First-principles data

Compound & Space group & System & Method & Remark & Result \\
\hline
cubic yttrium(III) oxide & - & substitutional Na impurity at the Y site, on the 8a site with 6 O neighbours at a mean 2.28 Å & DD-RSH-CAM & this charge state isn't settled & distance from the Na atom to its nearest neighbour, O (charge +1) 2.22 Å; displacement of the Na atom from the lattice site (charge +1) 0.55 Å; distance from the Na atom to its nearest neighbour, O (charge -1) 2.36 Å; displacement of the Na atom from the lattice site (charge -1) 0.17 Å; distance from the Na atom to its nearest neighbour, O (charge -2) 2.47 Å; displacement of the Na atom from the lattice site (charge -2) 0.02 Å \\
cubic perovskite strontium titanium oxide & - & substitutional Na impurity at the Sr site & hybrid DFT (HSE06) & - & distance from the Na atom to its nearest neighbour, O (charge +1) 2.27 Å; displacement of the Na atom from the lattice site (charge +1) 0.26 Å; distance from the Na atom to its nearest neighbour, O (charge -1) 2.66 Å; displacement of the Na atom from the lattice site (charge -1) 0.03 Å \\
monoclinic hafnium dioxide & P21/c & substitutional Na impurity at the Hf site & DD-RSH-CAM & - & distance from the Na atom to its nearest neighbour, O (charge +1) 2.03 Å; displacement of the Na atom from the lattice site (charge +1) 0.66 Å; distance from the Na atom to its nearest neighbour, O (charge 0) 2.13 Å; displacement of the Na atom from the lattice site (charge 0) 0.29 Å; distance from the Na atom to its nearest neighbour, O (charge -1) 2.18 Å; displacement of the Na atom from the lattice site (charge -1) 0.20 Å \\
monoclinic zirconium oxide & P21/c & Na interstitial defect & DFT (r2SCAN) & - & distance from the Na atom to its nearest neighbour, O (charge 0) 2.07 Å \\
fluorite cerium(IV) oxide & - & substitutional Na impurity at the Ce site & DD-RSH-CAM & - & distance from the Na atom to its nearest neighbour, O (charge +1) 2.17 Å; displacement of the Na atom from the lattice site (charge +1) 0.56 Å; distance from the Na atom to its nearest neighbour, O (charge 0) 2.26 Å; displacement of the Na atom from the lattice site (charge 0) 0.37 Å; distance from the Na atom to its nearest neighbour, O (charge -3) 2.53 Å; displacement of the Na atom from the lattice site (charge -3) 0.00 Å \\
corundum (aluminium oxide) & - & substitutional Na impurity at the Al site & DD-RSH-CAM & - & distance from the Na atom to its nearest neighbour, O (charge 0) 1.95 Å; displacement of the Na atom from the lattice site (charge 0) 0.30 Å; distance from the Na atom to its nearest neighbour, O (charge -1) 2.03 Å; displacement of the Na atom from the lattice site (charge -1) 0.16 Å; distance from the Na atom to its nearest neighbour, O (charge -2) 2.03 Å; displacement of the Na atom from the lattice site (charge -2) 0.15 Å \\
α-gallia & R-3c & substitutional Na impurity at the Ga site & hybrid DFT (HSE06) & - & distance from the Na atom to its nearest neighbour, O (charge 0) 2.01 Å; displacement of the Na atom from the lattice site (charge 0) 0.26 Å; distance from the Na atom to its nearest neighbour, O (charge -1) 2.10 Å; displacement of the Na atom from the lattice site (charge -1) 0.10 Å; distance from the Na atom to its nearest neighbour, O (charge -2) 2.10 Å; displacement of the Na atom from the lattice site (charge -2) 0.09 Å \\
zircon (ZrSiO4) & - & Na interstitial defect & hybrid DFT (HSE06) & - & distance from the Na atom to its nearest neighbour, O (charge +1) 2.01 Å; distance from the Na atom to its nearest neighbour, O (charge 0) 2.03 Å \\
tetragonal lead titanium oxide & - & substitutional Na impurity at the Ti site & hybrid DFT (HSE06) & this charge state isn't settled & distance from the Na atom to its nearest neighbour, O (charge -1) 2.21 Å; displacement of the Na atom from the lattice site (charge -1) 0.10 Å; distance from the Na atom to its nearest neighbour, O (charge -3) 2.19 Å; displacement of the Na atom from the lattice site (charge -3) 0.15 Å \\
IGZO & R3m & substitutional Na impurity at the Zn site & hybrid DFT (HSE06) & - & distance from the Na atom to its nearest neighbour, O (charge +1) 2.07 Å; displacement of the Na atom from the lattice site (charge +1) 0.52 Å; distance from the Na atom to its nearest neighbour, O (charge 0) 2.14 Å; displacement of the Na atom from the lattice site (charge 0) 0.07 Å; distance from the Na atom to its nearest neighbour, O (charge -1) 2.15 Å; displacement of the Na atom from the lattice site (charge -1) 0.05 Å \\
anatase titania & I41/amd & substitutional Na impurity at the Ti site & DFT (r2SCAN) & this charge state isn't settled & distance from the Na atom to its nearest neighbour, O (charge +3) 2.01 Å; displacement of the Na atom from the lattice site (charge +3) 0.72 Å; distance from the Na atom to its nearest neighbour, O (charge +2) 1.95 Å; displacement of the Na atom from the lattice site (charge +2) 0.84 Å; distance from the Na atom to its nearest neighbour, O (charge +1) 2.07 Å; displacement of the Na atom from the lattice site (charge +1) 0.07 Å \\
tetragonal rutile stannic oxide & - & substitutional Na impurity at the Sn site & hybrid DFT (HSE06) & this charge state isn't settled & distance from the Na atom to its nearest neighbour, O (charge +1) 2.15 Å; displacement of the Na atom from the lattice site (charge +1) 0.00 Å; distance from the Na atom to its nearest neighbour, O (charge 0) 2.05 Å; displacement of the Na atom from the lattice site (charge 0) 0.33 Å; distance from the Na atom to its nearest neighbour, O (charge -1) 2.18 Å; displacement of the Na atom from the lattice site (charge -1) 0.01 Å \\